DFT results

(0001)-oriented wurtzite Ga0.67Sc0.33N between short-circuited silicon-terminated NiSi2(111) electrodes, 8 cation planes thick, ordered alloy with zigzag chains of the rarer cation, fluorite-type NiSi2 strained to fit the film, abrupt single-domain model, planes counted from the interface that the polarization points away from by r2SCAN+rVV10 (remark: not checked against measurements) -> polar cation–anion offset (out of plane, cation plane no. 7) 0.57 Å, polar cation–anion offset (out of plane, cation plane no. 8) 0.63 Å
(0001)-oriented wurtzite ZnO between short-circuited nitrogen-terminated TiN(111) electrodes, 8 cation planes thick, rock-salt TiN strained to fit the film, single domain, planes counted from the interface that the polarization points away from by r2SCAN+rVV10 (remark: not checked against measurements; an electrode reconstructed; an interface reacted) -> polar cation–anion offset (out of plane, cation plane no. 7) 0.62 Å, polar cation–anion offset (out of plane, cation plane no. 8) 0.66 Å